## Zr4BTe4 (space group C2/m)
r2SCAN meta-GGA results
formation enthalpy: -1.05 eV atom⁻¹

## CoNi7Cu4 (space group P-3m1)
r2SCAN meta-GGA results
formation enthalpy: 0.03 eV atom⁻¹

## ordered NaW0.5Mo0.5O3 (space group P21/c)
r²SCAN+U results
formation enthalpy: -2.19 eV atom⁻¹

## CaNi4As2 (space group R-3m)
r2SCAN meta-GGA results
formation enthalpy: -0.51 eV atom⁻¹

## Tl4Sn5Sb8Se24 (space group C2/m)
r²SCAN+rVV10 results
formation enthalpy: -0.38 eV atom⁻¹

## CaNiPdSi2 (space group I-4m2)
r2SCAN meta-GGA results
formation enthalpy: -0.70 eV atom⁻¹

## Cs2AgAuTe2 (space group P-6m2)
r²SCAN+rVV10 results
formation enthalpy: -0.77 eV atom⁻¹

## FrAgF5 (space group Immm)
r2SCAN meta-GGA results
formation enthalpy: -1.68 eV atom⁻¹

## RbPbAlTe3 (space group Cmcm)
r²SCAN+rVV10 results
formation enthalpy: -0.77 eV atom⁻¹

## Ba4AlSi3 (space group Pmm2)
r2SCAN meta-GGA results
formation enthalpy: -0.46 eV atom⁻¹

## Na2PuS3 (space group C2/m)
r2SCAN meta-GGA results
formation enthalpy: -1.70 eV atom⁻¹

## TlVTeO6 (space group P312)
r2SCAN meta-GGA results
formation enthalpy: -1.55 eV atom⁻¹

## Sc4ZrAg (space group P4/mmm)
r2SCAN meta-GGA results
formation enthalpy: -0.04 eV atom⁻¹

## Lu3Ga5 (space group Pnma)
r2SCAN meta-GGA results
formation enthalpy: -0.66 eV atom⁻¹

## K3CdH5 (space group I4/mcm)
r2SCAN meta-GGA results
formation enthalpy: -0.25 eV atom⁻¹

## Rb2Th2Se5 (space group Cmce)
r²SCAN+rVV10 results
formation enthalpy: -1.90 eV atom⁻¹

## ZnInSn (space group P-1)
r2SCAN meta-GGA results
formation enthalpy: 0.10 eV atom⁻¹

## Fe2SnBr6Cl2 (space group P-3)
r²SCAN+U+rVV10 results
formation enthalpy: -0.73 eV atom⁻¹

## ScNbMo4 (space group F-43m)
r2SCAN meta-GGA results
formation enthalpy: -0.01 eV atom⁻¹

## Ba8AuSn2 (space group C2/m)
r2SCAN meta-GGA results
formation enthalpy: -0.52 eV atom⁻¹

## CaYMo2O8 (space group I-4)
r²SCAN+U results
formation enthalpy: -2.76 eV atom⁻¹

## Au2Al (space group Pnma)
r2SCAN meta-GGA results
formation enthalpy: -0.27 eV atom⁻¹
lab value: Au2Al (γ): formation enthalpy -104.7 kJ/mol, or -0.3617 eV/atom

## LaYRu4P4 (space group P4/mmm)
r2SCAN meta-GGA results
formation enthalpy: -1.15 eV atom⁻¹

## Cs2NaAsF6 (space group Fm-3m)
r2SCAN meta-GGA results
formation enthalpy: -2.69 eV atom⁻¹

## YSnBi2 (space group P4/mmm)
r²SCAN+rVV10 results
formation enthalpy: -0.42 eV atom⁻¹

## Ti2PSe2 (space group R-3m)
r²SCAN+rVV10 results
formation enthalpy: -1.30 eV atom⁻¹

## La6NSe3S2 (space group C2/m)
r²SCAN+rVV10 results
formation enthalpy: -2.21 eV atom⁻¹

## Ca2MnInO5 (space group P21)
r²SCAN+U results
formation enthalpy: -2.52 eV atom⁻¹

## RbNdIn2I6 (space group R3)
r²SCAN+rVV10 results
formation enthalpy: -1.16 eV atom⁻¹

## LiBa2Pb6 (space group Fm-3m)
r2SCAN meta-GGA results
formation enthalpy: -0.50 eV atom⁻¹

## Mg2Zr2Pd3 (space group R3m)
r2SCAN meta-GGA results
formation enthalpy: -0.55 eV atom⁻¹

## Y3InO (space group I4/mmm)
r2SCAN meta-GGA results
formation enthalpy: -1.52 eV atom⁻¹